Computed values

At the DD-PBE0 level, interstitial H at the Σ3 (112)[1-10] symmetric tilt grain boundary in diamond-cubic Si (charge -1, GB area of 1.45 nm² per solute atom) (remark: not checked against measurements; no finite-size charge correction) shows a segregation energy from an interstitial site in bulk Si (negative if bound) (most stable site) of -0.63 eV.